Calculated properties

Compound  Symmetry  Case  Method  Result
SbAsSe  C2/m  -  r2SCAN+D3(BJ)  lattice parameter along the a axis 5.732 Å; lattice parameter b 5.574 Å; unit-cell parameter c 9.943 Å; mass per unit volume 5.764 g/cm^3; mean nearest-neighbour (NN) spacing 2.571 Å; average nearest-neighbor distance around Sb (CN = 5) 2.844 Å
calcium copper platinum oxide (Ca₇CuPt₂O₁₂)  C2  indium replacing platinum, 1 out of 4  r2SCAN+D3(BJ)-ATM  net spin magnetic moment per cell 1 Bohr magnetons; largest on-site spin moment 0.618 Bohr magnetons
(001) intermetallic Nb₁₀Mo surface  C2/m  film thickness 12.3 Å  HSE  calculated energy gap 0.00 eV
intermetallic FeIr₂Pd  R3m  -  SOGGA  total magnetic moment per atom 0.44 μB/atom
magnesium lanthanum antimonide (Mg₈LaSb₆)  R3̄  -  HSEsol  average DOS within approximately ±0.4 eV of the Fermi level 0.180 states/eV per atom
In₃BN₄  P4̄3m  beryllium replacing boron, 1 out of 8  r2SCAN+SOC  energy of substitution 0.07 eV
(100) intermetallic CaZn₃Ga surface  I4mm  film thickness 8.3 Å  WC  calculated energy gap 0.00 eV
aluminum bismuth oxide (AlBiO₃)  C2/m  -  HSE  mean atomic volume 12.2 Å³ per atom